Crystal  Space group  System  Functional  Remark  Result
trigonal Ca2MgCu2  #164  neutral vacancy on the calcium sublattice, 30-site supercell  HSE06 hybrid DFT  -  electronic density of states near the Fermi level (within about 0.4 eV) 0.528 states/eV per atom
monoclinic Ho2CP2O2  #12  -  DFT (PBEsol)  -  electronic density of states near the Fermi level (within about 0.4 eV) 1.315 states/eV per atom; electron spin polarization in an energy window around E_F -86.60 %; largest single-site spin moment (m_max) 3.720 μB
monoclinic NiAuTe4  #10  -  DFT-LDA  -  electronic density of states near the Fermi level (within about 0.4 eV) 0.528 states/eV per atom
YSi2  P6/mmm  Re substituting for Y, 25% Re  HISS  -  electronic density of states near the Fermi level (within about 0.4 eV) 0.272 states/eV per atom
cubic Nb6MnAl  #200  -  r2SCAN meta-GGA  -  electronic density of states near the Fermi level (within about 0.4 eV) 0.682 states/eV per atom
tetragonal Pd2AuZn3  #123  neutral zinc on the palladium site, 24-site supercell  r²SCAN+SOC  -  electronic density of states near the Fermi level (within about 0.4 eV) 0.319 states/eV per atom
orthorhombic Sc3CAs  #63  lanthanum atom occupying a scandium lattice site (14-fold site), La doping level: 5.56%  r2SCAN meta-GGA  -  electronic density of states near the Fermi level (within about 0.4 eV) 0.704 states/eV per atom
Ti3MoSi4  Cmc21  Ge substituting for Si (site 3 of 3), 6.25% Ge  HSEsol  -  electronic density of states near the Fermi level (within about 0.4 eV) 0.435 states/eV per atom
tetragonal Ti3Ir4In  #123  germanium atom occupying an indium lattice site, 1-in-4 replacement  r2SCAN meta-GGA  -  electronic density of states near the Fermi level (within about 0.4 eV) 0.565 states/eV per atom
trigonal HfNb3Mo2N6  #156  oxygen atom occupying a nitrogen lattice site (site 5 of 6), O doping level: 16.7%  PBEsol+U  -  electronic density of states near the Fermi level (within about 0.4 eV) 0.432 states/eV per atom
orthorhombic TaRh6Pt5  #65  -  r²SCAN+SOC  -  electronic density of states near the Fermi level (within about 0.4 eV) 1.075 states/eV per atom
monoclinic Sc6Te2Se  #12  neutral vacancy on the scandium sublattice (next to 2 Se), 27-site supercell  DFT (PBEsol)  -  electronic density of states near the Fermi level (within about 0.4 eV) 0.887 states/eV per atom
trigonal Hf3Zr3AuSb2  #157  lead atom occupying an antimony lattice site, 1-in-6 replacement  HSE06 hybrid DFT  -  electronic density of states near the Fermi level (within about 0.4 eV) 0.467 states/eV per atom
cubic ScHfPtPd  #216  neutral vacancy on the platinum sublattice, 32-site supercell  HSE06 hybrid DFT  -  electronic density of states near the Fermi level (within about 0.4 eV) 0.606 states/eV per atom
cubic MgTiFe4  #216  manganese atom occupying a titanium lattice site, 1-in-4 replacement  r²SCAN+rVV10  doubtful  electronic density of states near the Fermi level (within about 0.4 eV) 0.807 states/eV per atom; electron spin polarization in an energy window around E_F -44.72 %; net spin magnetic moment per cell 36.31 μB; largest single-site spin moment (m_max) 3.812 μB
hexagonal Ti2Sn  #194  lutetium atom occupying a titanium lattice site (11-fold site), 1-in-24 replacement  MS1  -  electronic density of states near the Fermi level (within about 0.4 eV) 0.841 states/eV per atom